Calculated properties

* LaPd2B2C (space group I4/mmm): r2SCAN number of electrons in occupied 2p states per B atom 2.4, B 2p-band center vs. E_F (occupied states) -4.85 eV, number of electrons in occupied 2p states per C atom 3.3, C 2p-band center vs. E_F (occupied states) -4.73 eV
* Na2RhTeO6 (space group R3): r2SCAN number of electrons in occupied 2p states per O atom 5.0, occupied O 2p band centre relative to the VBM -3.32 eV
* La2Pd3Ga4Ge (space group P-4m2): r2SCAN number of electrons in occupied 5d states per La atom 2.0, La 5d-band center vs. E_F (occupied states) -2.39 eV, number of electrons in occupied 4f states per La atom 0.2, La 4f-band center vs. E_F (occupied states) -1.75 eV, number of electrons in occupied 4d states per Pd atom 9.2, Pd 4d-band center vs. E_F (occupied states) -3.39 eV
* TmScO2Te (space group P2_1/m): r2SCAN number of electrons in occupied 5s states per Te atom 1.7, occupied Te 5s band centre relative to the VBM -10.82 eV, number of electrons in occupied 5p states per Te atom 4.8, occupied Te 5p band centre relative to the VBM -2.23 eV